Calculated properties

YbCs2F5 (#12) by DFT-HSE06 → computed bandgap energy 6.6 eV
AgKCsI3 (#11) by r²SCAN+rVV10 → unsigned quadrupole coupling constant (QCC) of K 0.419 MHz, highest K NQR frequency 0.224 MHz, Vzz at the Ag nucleus -1.68 ×10²¹ V/m², asymmetry parameter η of the Ag EFG tensor 0.67
Sn3Ni12W (#123), 119Sn Mössbauer spectrum by DFT-r2SCAN → average isomer shift relative to CaSnO3 or SnO2 1.36 mm/s
TiZnO3 (#36) by DFT-r2SCAN → me* (DOS) 7.2 m_0, effective density of states at the conduction band edge at 300 K 4.9e+20 cm⁻³, CB1–CB2 separation 0.00 eV, hole effective mass mp* 1.9 m_0, density of states effective mass of holes 2.7 m_0, VB effective density of states at 300 K 1.1e+20 cm⁻³
YPbTlF6 (#102) by DFT-r2SCAN → average Bader volume of Tl 31.3 Å³, average Bader volume of Pb 23.5 Å³, average Bader volume of Y 12.7 Å³, average Bader volume of F 18.3 Å³
USr3NaO6 (#167) by r²SCAN+U → Vzz at the Na nucleus -0.59 ×10²¹ V/m², asymmetry parameter η of the Na EFG tensor 0.00, unsigned quadrupole coupling constant (QCC) of Na 1.48 MHz, highest Na NQR frequency 0.742 MHz, Vzz at the Sr nucleus 3.53 ×10²¹ V/m², asymmetry parameter η of the Sr EFG tensor 0.92
FeNb4P (#124) by DFT-r2SCAN → niobium 4d density of states at the Fermi energy per eV per niobium atom 0.86, iron 3d density of states at the Fermi energy per eV per iron atom 0.75, phosphorus 3p density of states at the Fermi energy per eV per phosphorus atom 0.073
SmBiNi2O6 (R3) by DFT-HSE06 (remark: 4f moments left out) → maximum absolute site-projected moment within Ni spheres 1.69 Bohr magnetons